MoReS3Se (space group Pm), sheet, 2 layers | rSCAN (remark: doubtful) | WF: 4.72 eV
PtInGa (space group F-43m), (110) surface, 4.4 Å film | WC | WF: 4.19 eV
tantalum monocarbide, (110) thin film, thickness ~8 Å, Ti replacing the outermost Ta atoms | PW91 | WF: 3.70 eV
PbSi$_{9}$(11$\bar{2}$0) surface (space group R3m), 4.0 Å thick | PBE | WF: 4.23 eV